Relaxed structures from a DFT study of interstitial Ti in MgZn7Se8 (F-43m)

They can include metastable forms and reference structures, such as a clean host or a free molecule. Learned potentials proposed many of the starting structures, and made any amorphous part.

A periodic cell (Mg4Se32TiZn28, charge -1, net moment 3 μB), relaxed in DD-RSH-CAM with forces of up to 0.11 eV/Å left:
65
Lattice="0 11.4043 0 -11.4043 0 0 0 0 11.4043" pbc="T T T"
Mg -11.371 0.115 0.107
Zn -8.661 2.795 0.103
Se -1.71 4.479 1.017
Se -4.27 1.398 1.392
Se -7.118 4.233 1.387
Se -9.97 7.1 1.422
Se -4.321 7.211 1.426
Se -1.428 9.909 1.39
Se -7.207 10.037 1.406
Se -10.147 1.656 1.667
Zn -8.664 0.089 2.803
Zn -5.756 2.839 2.84
Ti -2.365 2.764 2.795
Zn -8.407 5.769 2.77
Zn -2.845 5.781 2.793
Zn -11.392 8.547 2.837
Zn -5.801 8.582 2.796
Zn -2.924 11.147 2.83
Zn -0.022 3.45 3.445
Se -7.117 1.381 4.234
Se -4.243 4.233 4.232
Se -1.439 7.154 4.232
Se -7.08 7.157 4.277
Se -4.341 9.84 4.267
Se -9.941 9.942 4.25
Se -1.65 0.998 4.496
Se -9.495 4.449 4.477
Mg -11.397 5.613 5.604
Zn -5.671 5.727 5.697
Zn -8.56 8.509 5.711
Zn -2.827 8.537 5.703
Mg -5.682 11.369 5.722
Zn -8.39 2.76 5.79
Zn -2.788 2.796 5.758
Zn -11.293 11.298 5.764
Se -9.948 1.419 7.128
Se -7.069 4.298 7.148
Se -10.008 7.14 7.14
Se -4.258 7.133 7.128
Se -1.41 9.935 7.145
Se -4.297 1.445 7.192
Se -1.422 4.24 7.154
Se -7.177 9.946 7.156
Zn -11.383 2.847 8.549
Zn -8.574 5.703 8.516
Zn -2.825 5.706 8.524
Zn -5.712 8.547 8.537
Zn -2.854 11.37 8.515
Zn -5.79 2.803 8.566
Zn -11.388 8.56 8.574
Zn -8.563 11.385 8.573
Se -4.353 4.289 9.825
Se -1.432 1.406 9.907
Se -1.42 7.143 9.933
Se -7.192 7.171 9.935
Se -7.203 1.428 10.024
Se -9.948 4.253 9.963
Se -10.002 10.005 10.004
Se -4.284 9.971 9.961
Zn -2.964 2.833 11.13
Zn -11.343 5.743 11.307
Zn -5.755 11.366 11.339
Mg -5.708 5.727 11.36
Zn -2.856 8.525 11.361
Zn -8.592 8.562 11.395
